First-principles data

With PBEsol ΔSCF on r2SCAN+rVV10 geometries, we obtain for a Hf atom (bonded to 4 N, and to 2 O of the surface) of intact adsorbed Hf(NMe2)4 on clean monoclinic HfO₂(1̄11) surface (coverage 0.76 × 10¹⁴ cm⁻²) (remark: its lab check passed, but had no case like this; its calibration, in a metal, may not carry over; less sure for a transition metal in a compound) a binding energy E_b of the hafnium 4f7/2 level with respect to the vacuum level of the surface without adsorbates (calibrated to one measured line) of 20.29 eV.
With PBEsol ΔSCF on r2SCAN+rVV10 geometries, we obtain for a Hf atom (in Cl2Hf; bonded to 2 Cl, and to 3 Si of the surface) of reacted HfCl4 (split into Cl2Hf (on Si) and 2 × Cl (on Si)) on bare Si(100), with buckled dimers (p(2×2)) (coverage 0.85 per nm²) (remark: its lab check passed, but had no case like this; its calibration, in a metal, may not carry over; other products may be lower; less sure, as electrons probably drifted into a level that the hole pulls down; less sure for a transition metal in a compound) a binding energy E_b of the hafnium 4f7/2 level with respect to the vacuum level of the surface without adsorbates (calibrated to one measured line) of 20.71 eV.
Calculations on a Hf atom (in C10H25HfN2O; bonded to O and 2 N, and to 2 O of the surface) of the adsorbed product of the step O-Hf(NEtMe)3* + tBuOH → O-Hf(NEtMe)2(OtBu)* + HNEtMe (earlier: Hf(NEtMe)4 binds at O-H and loses NEtMe as HNEtMe) on SiO₂(101) (α-cristobalite, single SiOH: 4.9 nm⁻²) (coverage 0.61 × 10¹⁴ cm⁻²) with HSE06 ΔSCF on r2SCAN+rVV10 geometries (remark: its lab check passed, but had no case like this; its calibration, in a metal, may not carry over; the product may have lower forms; less sure for a transition metal in a compound) yield a binding energy E_b of the hafnium 4f7/2 level with respect to the vacuum level of the surface without adsorbates (calibrated to one measured line) of 21.13 eV.
Calculations on a Hf atom (in Cl2HHfO; bonded to O and 2 Cl, and to 3 O of the surface) of the adsorbed product of the step O-HfCl3* + H2O → O-HfCl2(OH)* + HCl (earlier: HfCl4 binds at O-H and loses Cl as HCl) on surface-hydroxylated m-ZrO₂(1̄11) (4.5 OH_br/nm²) (coverage 0.75 × 10¹⁴ cm⁻²) with r2SCAN ΔSCF on r2SCAN+rVV10 geometries (remark: its lab check passed, but had no case like this; its calibration, in a metal, may not carry over; the product may have lower forms; less sure for a transition metal in a compound) yield a binding energy E_b of the hafnium 4f7/2 level with respect to the vacuum level of the surface without adsorbates (calibrated to one measured line) of 21.02 eV.
Calculations on a Hf atom (bonded to 4 Cl, and to 2 N of the surface) of intact adsorbed HfCl4 on AlN(101̄0) (clean surface) (coverage 1.08 × 10¹⁴ cm⁻²) with PBEsol ΔSCF on r2SCAN+rVV10 geometries (remark: its lab check passed, but had no case like this; its calibration, in a metal, may not carry over; less sure, as electrons probably drifted into a level that the hole pulls down; less sure for a transition metal in a compound) yield a binding energy E_b of the hafnium 4f7/2 level with respect to the vacuum level of the surface without adsorbates (calibrated to one measured line) of 21.95 eV.